DFT results

Formula  Space group  Theory  Result
AgNO2  Imm2  r2SCAN+rVV10  distance to the next valence band 0.90 eV
BaLa2Se4  Cmcm  r2SCAN+rVV10  shear modulus 21.5 GPa; Young's modulus 56.4 GPa; Poisson ratio 0.31; density 5.35 g/cm³; hydrostatic bulk modulus 50.4 GPa; universal anisotropy index 0.50
hcp Y  -  r²SCAN  magnetisation 0.24 T; spin polarisation at Fermi level -7 %
BaAlV2O8  P-3m1  r²SCAN  permittivity at 633 nm (ε1) 3.2; permittivity at 633 nm (ε2) 0.09
BaPdPtAl2  P4/nmm  r²SCAN  electrons per atom (filled shells, Al 3p) 2.2; band centre from the Fermi level (filled shells, Al 3p) -3.01 eV
Sc4Cu2AgGa  R-3m  r²SCAN  interband ε2 (3 eV) 9.7; interband ε2 (5 eV) 9.9
RaGdAgSe3  Cmcm  r2SCAN+rVV10  band centre from the valence band top (filled shells, Se 4p) -2.12 eV
YRhP  P-6m2  r²SCAN  mean Bader charge (Y) 1.84 e; mean Bader charge (Rh) -0.91 e; mean Bader charge (P) -0.93 e